DFT results

When monoclinic Bi1 In1 Pb3 (P2₁/m) is calculated with r²SCAN+rVV10, the theoretical density is 10.42 g/cm³, the energy relative to competing phases is 46 meV per atom, the cohesive energy (E_coh) is 2.87 eV per atom and the electronic DOS g(EF) is 0.47 per eV per atom.
When orthorhombic Cu3 Ga2 Sr1 (Cmcm) is calculated with r2SCAN, the theoretical density is 6.60 g/cm³, the energy relative to competing phases is 42 meV per atom, the cohesive energy (E_coh) is 3.45 eV per atom and the electronic DOS g(EF) is 0.42 per eV per atom.
When orthorhombic Mg1 O3 Zn2 (Immm) is calculated with r2SCAN, the theoretical density is 5.87 g/cm³, the energy relative to competing phases is 65 meV per atom and the cohesive energy (E_coh) is 4.21 eV per atom.
When fcc La (Fm-3m) is calculated with r2SCAN, the theoretical density is 6.25 g/cm³, the energy relative to competing phases is 12 meV per atom, the cohesive energy (E_coh) is 3.92 eV per atom and the electronic DOS g(EF) is 1.97 per eV per atom. When La (Fm-3m) is measured, the density is 6.15 g/cm³ (fcc, 293 K). When La (P63/mmc) is measured, the cohesive energy is 4.38 eV per atom (enthalpy of atomization).
We ran r2SCAN on orthorhombic Al5 Nb1 Ru6 (Immm) and found that its theoretical density is 8.43 g/cm³, its energy relative to competing phases is -9 meV per atom, its cohesive energy (E_coh) is 5.91 eV per atom and its electronic DOS g(EF) is 0.65 per eV per atom.
We ran r²SCAN+rVV10 on trigonal Ga2 O1 Sc6 (P3̄m1) and found that its theoretical density is 4.28 g/cm³, its energy relative to competing phases is 15 meV per atom, its cohesive energy (E_coh) is 4.90 eV per atom and its electronic DOS g(EF) is 0.52 per eV per atom.
We ran r2SCAN on tetragonal Mn1 Pt7 Sb2 (I4/mmm) and found that its theoretical density is 15.69 g/cm³, its energy relative to competing phases is 5 meV per atom, its cohesive energy (E_coh) is 5.19 eV per atom and its electronic DOS g(EF) is 0.42 per eV per atom.
We ran r2SCAN on Ba4Nb2O9 (P63/m) and found that its theoretical density is 5.49 g/cm³, its energy relative to competing phases is -5 meV per atom and its cohesive energy (E_coh) is 6.25 eV per atom.
When orthorhombic Bi1 Cu1 S1 (Pnma) is calculated with r²SCAN+rVV10, the theoretical density is 7.21 g/cm³, the energy relative to competing phases is 94 meV per atom, the cohesive energy (E_coh) is 3.41 eV per atom and the electronic DOS g(EF) is 0.04 per eV per atom.
When cubic Mn1 O24 Pb8 Zr7 (Pm3̄m) is calculated with r²SCANh, the theoretical density is 8.12 g/cm³ and the energy relative to competing phases is 104 meV per atom.
When antiperovskite Sr₃BiN is calculated with r2SCAN, the theoretical density is 5.66 g/cm³, the energy relative to competing phases is -167 meV per atom and the cohesive energy (E_coh) is 3.56 eV per atom.
We ran r2SCAN on orthorhombic Al1 Ge1 Y1 (Cmcm) and found that its theoretical density is 5.15 g/cm³, its energy relative to competing phases is -28 meV per atom, its cohesive energy (E_coh) is 4.59 eV per atom and its electronic DOS g(EF) is 0.26 per eV per atom.